DFT results

Formula; Space group; System; Method; Result
MnP-type PdSi; Pnma; +1.5% biaxial strain in the (001) plane, other dimensions held; PBE; "mean distance to the nearest neighbour 2.470 Å; shortest distance from Pd to its first shell of neighbours 2.470 Å; longest distance from Pd to its first shell of neighbours 2.956 Å"
alpha-Fe2O3; R-3c; +4.5% biaxial strain in the (0001) plane, other dimensions held; r²SCAN; "mean distance to the nearest neighbour 1.969 Å; shortest distance from O to its first shell of neighbours 1.969 Å; longest distance from O to its first shell of neighbours 1.969 Å"
hafnium zirconium tin sulfide (HfZrSn₂S₈); P3m1; +1.6% biaxial strain in the (0001) plane, other dimensions held; PBE+D3(BJ); "mean distance to the nearest neighbour 2.579 Å; shortest distance from Hf to its first shell of neighbours 2.559 Å; longest distance from Hf to its first shell of neighbours 2.559 Å"
Cd₂AsPTe₆; Cm; on the lattice of Cd2SbPTe6; PBE+D3(BJ); "mean distance to the nearest neighbour 2.622 Å; mean distance from the As site to its 5 nearest neighbours 2.826 Å"